[r2SCAN+U] PbCu32Hg15O64 (I-4) (remark: the magnetic order is undecided): net magnetization = 0.01 Bohr magnetons per atom
[DFT (r2SCAN)] SrYAgSe3 (Cmcm), (130) surface: surface energy σ = 0.48 J m⁻²
[G₀W₀@r2SCAN] beta-NaFeO2-type GaLiSe2: bandgap calculated with G0W0 = 3.78 eV [experiment: band gap 3.57 eV]
[a fit to the RPA's screening (on r2SCAN's bands)] TiC2O6 (P21/c): inverse screening length = 1.33 Å⁻¹
[DFT (r2SCAN)] GaAg2Ca(1 0 1) surface (Pnma): work function = 2.93 eV
[r2SCAN+U] CoTcSb2O6 (C2/c): enthalpy of formation = -1.44 eV atom⁻¹
[DFT (r2SCAN)] Co2TaB2 (C2/m): bulk modulus B = 233 GPa
[r2SCAN+rVV10] GaBe2CuSe4 (I-42m): relative area of the {001} form in the equilibrium morphology = 0.4 %
[derived from the study of a defect (r2SCAN, against HSE06's band edges), and from the study of self-trapping (r2SCAN, with the carrier's self-interaction removed)] Ga5Bi3O12 (Ia-3d), H interstitial: hole-to-proton replacement energy = -0.96 eV
[DFT (r2SCAN)] MgLa2O2Se2 (P-4m2): high-frequency dielectric constant = 5.19, minimum optical phonon frequency at q = 0 = 70 cm⁻¹, max. Gamma-point phonon frequency (incl. LO/TO splitting) = 544 cm⁻¹
[r2SCAN+rVV10] BiPdCa(1 0 1) surface (Pnma): work function = 3.26 eV
[r2SCAN, from the Fermi surface] Cu8Sn (I4/mmm): ⟨ħω_p⟩ = 7.46 eV